| Formula | System | Functional | Remark | Post-reaction IR intensity summed over their stretching modes, with the field perpendicular to the surface [km/mol] |
|---|---|---|---|---|
| α-cristobalite SiO2(101) with 4.9 single silanols per nm² | those unreacted O-H bonds that were held in place (2 per cell) around the step O-Ru(C5H5)* + HCOOH → O-Ru(O2CH)* + CpH (earlier: RuCp2 binds at O-H and loses Cp as CpH), 1.6 nm² cell | finite-field PBEsol | not checked against measurements; the product may have lower forms; each bond is taken as a local mode | 10 |